- ordered InGaGeTe$_{1.5}$Se$_{1.5}$ (space group Amm2): BEEF-vdW (remark: doubtful: the cell and its end members may not have kept one structure) formation energy referenced to the I4mm phases of InGeGaTe$_{3}$ and InGeGaSe$_{3}$ 12.31 meV atom⁻¹